InGaO3 (space group R32), R3 order with 75% unlike pairs / PW91 (remark: doubtful: it includes the strain energy of another functional's geometry) / relative energy E_rel (reference: R3̄ ordering) 18.93 meV/atom
GaAlO3 (space group R32), R32 order with 12% unlike pairs / SevenNet-l3i5 (machine-learned potential) / relative energy E_rel (reference: R3̄ ordering) 6.409 meV/atom